{"formula": "polar orthorhombic (Pca21) ZrO2 with Co on 9.38% of the cation sites and compensating vacancies on 4.69% of the O sites", "case": "stress-free, one quasi-random Zr29Co3O61 cell", "xc": "r²SCAN+rVV10", "remark": "not checked against measurements", "mean optical permittivity": 5.01}
{"formula": "tetragonal (P42/nmc) Hf0.5Zr0.5O2 with Zn on 3.12% of the cation sites and compensating vacancies on 1.56% of the O sites", "case": "clamped to the polar phase's (001) plane at -2% biaxial strain, in its own lowest orientation, one quasi-random Zr16Hf15ZnO63 cell", "xc": "GGA-PBEsol", "remark": "not checked against measurements", "mean optical permittivity": 5.33}
{"formula": "tetragonal (P42/nmc) ZrO2:Gd with Gd at a cation-site fraction of 12.5% and compensating V_O at an O-site fraction of 3.12%", "case": "+2% biaxial strain relative to the polar phase's (111) plane, lowest-energy orientation for this phase, one Zr28Gd4O62 SQS cell", "xc": "r²SCAN+rVV10", "remark": "not checked against measurements; the tetragonal cell is distorted, and is tetragonal only on average", "mean optical permittivity": 4.92}
{"formula": "tetragonal (P42/nmc) HfO2 doped with 6.25 at.% Ce (cation basis)", "case": "-3% biaxial strain relative to the polar phase's (001) plane, lowest-energy orientation for this phase, one Hf30Ce2O64 SQS cell", "xc": "GGA-PBEsol", "remark": "not checked against measurements", "mean optical permittivity": 5.36}
{"formula": "Y–Ge co-doped polar o-phase ZrO2 (Pca2_1) with Y on 12.5% and Ge on 6.25% of cation sites, compensated by vacancies on 3.12% of O sites", "case": "no applied stress, one SQS realization with cell contents Zr26Y4Ge2O62", "xc": "LDA", "remark": "not checked against measurements; the polar phase is strongly distorted", "mean optical permittivity": 5.23}
{"formula": "tetragonal (P42/nmc) ZrO2 with Si on 6.25% of the cation sites, with the dopants filling adjacent cation planes in turn, normal to the polar phase's b axis", "case": "stress-free, Zr30Si2O64 cell", "xc": "HSE", "remark": "not checked against measurements", "mean optical permittivity": 4.66}
{"formula": "ZrO2:(La,Mo) in the polar Pca2₁ phase, on 6.25% and 3.12% of cation sites respectively", "case": "no applied stress, one SQS realization with cell contents Zr29La2MoO64", "xc": "LDA", "remark": "not checked against measurements", "mean optical permittivity": 5.61}
{"formula": "tetragonal (P42/nmc) Hf0.5Zr0.5O2 co-doped with Al on 6.25% and Y on 6.25% of the cation sites, with compensating vacancies on 3.12% of the O sites", "case": "no applied stress, one SQS realization with cell contents Hf14Zr14Al2Y2O62", "xc": "LDA", "remark": "not checked against measurements; the tetragonal cell is distorted, and is tetragonal only on average", "mean optical permittivity": 5.12}
{"formula": "ZrO2:(Y,V) in the polar Pca2₁ phase, on 3.12% and 3.12% of cation sites respectively", "case": "no applied stress, one SQS realization with cell contents Zr30YVO64", "xc": "GGA-PBEsol", "remark": "not checked against measurements", "mean optical permittivity": 5.60}
{"formula": "polar orthorhombic (Pca21) Hf0.5Zr0.5O2 with Gd on 12.5% of the cation sites and Ta on 12.5% of the cation sites", "case": "stress-free, one quasi-random Hf12Zr12Gd4Ta4O64 cell", "xc": "LDA", "remark": "not checked against measurements", "mean optical permittivity": 5.38}
{"formula": "tetragonal (P42/nmc) ZrO2:In with In at a cation-site fraction of 6.25% and compensating V_O at an O-site fraction of 1.56%", "case": "0% biaxial strain relative to the polar phase's (111) plane, lowest-energy orientation for this phase, one Zr30In2O63 SQS cell", "xc": "r²SCAN+rVV10", "remark": "not checked against measurements", "mean optical permittivity": 5.05}
{"formula": "titanium-doped HfO2, monoclinic P21/c polymorph, 12.5% cation-site doping", "case": "no applied stress, one SQS realization with cell contents Hf28Ti4O64", "xc": "GGA-PBEsol", "remark": "not checked against measurements", "mean optical permittivity": 5.24}
{"formula": "Pca2₁ ZrO2 with 18.8% Tm on cation sites, compensated by vacancies on 4.69% of O sites", "case": "no applied stress, one SQS realization with cell contents Zr26Tm6O61", "xc": "HSE", "remark": "not checked against measurements; the polar phase is strongly distorted", "mean optical permittivity": 4.47}
{"formula": "(La, Nb)-codoped t-HfO2 (P42/nmc) with dopants on 6.25% and 6.25% of cation sites, respectively", "case": "-2% biaxial strain relative to the polar phase's (001) plane, lowest-energy orientation for this phase, one Hf28La2Nb2O64 SQS cell", "xc": "GGA-PBEsol", "remark": "not checked against measurements; the tetragonal cell is distorted, and is tetragonal only on average", "mean optical permittivity": 5.18}
{"formula": "Yb-doped monoclinic ZrO2 (P21/c) with Yb on 18.8% of cation sites and charge-compensating vacancies on 4.69% of O sites", "case": "no applied stress, one SQS realization with cell contents Zr26Yb6O61", "xc": "HSE", "remark": "not checked against measurements; the monoclinic phase is strongly distorted", "mean optical permittivity": 4.31}
{"formula": "P42/nmc-phase ZrO2 (tetragonal)", "case": "polar-phase (011) in-plane lattice, ε∥ = +1%, this phase in its lowest-energy epitaxial orientation", "xc": "r²SCAN+rVV10", "remark": "not checked against measurements", "mean optical permittivity": 5.05}